HSE06 gives potassium sodium lanthanum fluoride (K2NaLaF6) [I4/m, no. 87] a calculated band gap of 8.19 eV.
As measured, unstrained GeSe2 (amorphous) has an optical gap of 2.1 eV (298 K). r²SCAN gives GeSe2 (germanium(IV) selenide) [I-42d, no. 122] ((110)-plane biaxial strain: -1.5%, cell clamped out of plane) a calculated band gap of 1.91 eV.
LDA gives vanadium iron arsenide (VFeAs2) [Pmc2_1, no. 26] (↑↑↓↓ spin order) a calculated band gap of 0.00 eV.
r²SCAN gives intermetallic La5ZnPb3 [P6_3/mcm, no. 193] (under biaxial strain of -1.6% in the (0001) plane) a calculated band gap of 0.00 eV.
SOGGA gives intermetallic CoNiCu3 [Imm2, no. 44] a calculated band gap of 0.00 eV.
HSE06 gives Mg3Zn3S2Se4 [P3m1] a calculated band gap of 2.85 eV.
HISS predicts that Nb3Pd [Pm-3n] has a calculated band gap of 0.00 eV.
HISS gives intermetallic Hf4Ni3Au [Pm, no. 6] a calculated band gap of 0.00 eV.
PBEsol predicts that intermetallic PtFe5 [C2/m, no. 12] (spin-paired calculation) has a calculated band gap of 0.00 eV.
PBE0 predicts that Ba3Mg2Cu2Sb4 [P-3m1] has a calculated band gap of 1.34 eV.
HSE06+D3 predicts that CBrN [I4mm, no. 107] has a calculated band gap of 6.39 eV.
HSE12 predicts that In4GaB2P7 [Imm2, no. 44] (under biaxial strain of +1% in the (010) plane) has a calculated band gap of 1.29 eV.
r²SCAN gives cesium potassium thallium chloride (CsK2TlCl4) [P2/m, no. 10] (under biaxial strain of +1.5% in the (010) plane) a calculated band gap of 4.50 eV.
r²SCAN+D4 predicts that C6H4N2O4 [P21/c] has a calculated band gap of 2.76 eV.
HSE06 gives intermetallic MnPt3Ni12 [P4/mmm, no. 123] a calculated band gap of 0.00 eV.
In experiments on unstrained Ta2N (hexagonal, P63/mmc), the band gap is 0 eV (metallic, no gap). HSE06 predicts that hexagonal tantalum heminitride [P-31m, no. 162] (under biaxial strain of -1.5% in the (0001) plane) has a calculated band gap of 0.00 eV.